r2SCAN meta-GGA run on NH4CmP4O12 [C2/c] finished: net moment = 7 μB per formula unit, magnetisation = 0.33 T
r²SCAN+rVV10 run on Rb2AgCmBr6 [Fm-3m] finished: net moment = 0.00 μB per formula unit
r2SCAN meta-GGA run on Cm4TiO4Se4 [C2/m] finished: net moment = 0.00 μB per formula unit
r2SCAN meta-GGA run on CsCm(SeO4)2 [P-3] finished: net moment = 0.00 μB per formula unit
r2SCAN meta-GGA run on Na3CmF8 [I4/mmm] finished: net moment = 5 μB per formula unit, magnetisation = 0.37 T, spin polarisation at Fermi level = 100 %
r2SCAN meta-GGA run on NaCm(SO4)2 [P-1] finished: net moment = 0.00 μB per formula unit
r²SCAN+rVV10 run on PbCuCmSe3 [Cmcm] finished: net moment = 0.00 μB per formula unit
r2SCAN meta-GGA run on ScCmO3 [Pnma] finished: net moment = 0.00 μB per formula unit
r²SCAN+U run on BiFe2CmO6 [Pmc21] finished: net moment = 0.00 μB per formula unit
r2SCAN meta-GGA run on Na8CmO6 [P-1] finished: net moment = 6 μB per formula unit, magnetisation = 0.34 T
r2SCAN meta-GGA run on Ba2GdCmO6 [Fm-3m] finished: net moment = 0.00 μB per formula unit
r²SCAN+rVV10 run on NaCmPo2 [R-3m] finished: net moment = 0.00 μB per formula unit
r2SCAN meta-GGA run on FrLiCm2O4 [Cmcm] finished: net moment = 0.00 μB per formula unit
r²SCAN+U run on CeCmZr2O7 [Imma] finished: net moment = 0.00 μB per formula unit
r²SCAN+U run on SrFeCmRuO6 [Pc] finished: net moment = 0.00 μB per formula unit
r²SCAN+rVV10 run on Tl2CmP2S7 [C2/m] finished: net moment = 0.00 μB per formula unit